Calculated properties

According to DFT (PBE), SnTiPb2O6 (space group No. 123) (on the lattice of Ba2TiSnO6) has a mean distance to the nearest neighbour of 2.186 Å and a mean distance from the Pb site to its 12 nearest neighbours of 2.908 Å.
At the DFT (PBEsol) level, La8N4O3Se3 (space group No. 6) shows a mean distance from the O site to its 5 nearest neighbours of 2.652 Å.
At the DFT (PBEsol) level, CsHSO4 (space group No. 14) shows a mean electron mass of 0.49 m_e.
At the DFT (PBEsol) level, InGaAl2N4 (space group Pm) (-0.75% uniaxial strain along [100]) shows a lattice constant a of 5.214 Å, a lattice constant b of 3.224 Å, a lattice constant c of 5.626 Å, a density of 5.171 g/cm³, a mean distance to the nearest neighbour of 1.923 Å and a shortest distance from N to its first shell of neighbours of 1.860 Å.
At the DFT-LDA level, GaCd3 (space group No. 166) shows a density of states within about 0.2 eV of the Fermi level of 0.364 states/eV per atom and a mean Fermi velocity of 9.232 10⁵ m/s.
At the GLLB-SC level, MgBa2B6O12 (space group No. 148) shows a hole mass (harmonic mean over directions) of 3.601 m_e.
At the PET-OMAD-S (machine-learned potential) level, MgZnO2 (space group P-6m2) shows a lowest optical phonon at the zone centre (negative if imaginary) of 194.3 cm⁻¹.
According to DFT (PBE), ordered Ba0.5Sr0.5ZrS3 (space group No. 187) has an energy of formation of -1.73 eV/atom.
According to RPBE, SnNbPb2O6 (space group No. 123) has a volume of 14.8 Å³/atom.
At the DFT (r2SCAN) level, RuV2WO10 (space group Pmn21) (+2% biaxial strain in the (001) plane) shows a volume of 15.7 Å³/atom.
According to revPBE, a two-dimensional structure of W3Se5S (+1% biaxial strain in its plane) has an energy relative to the unstrained cell of 2.573 meV/atom and a mean in-plane stress, positive in tension of 1.380 N/m.
At the DFT (PBE) level, TlYOSe (space group No. 25) (-0.8% biaxial strain in the (010) plane) shows a volume of 29.3 Å³/atom.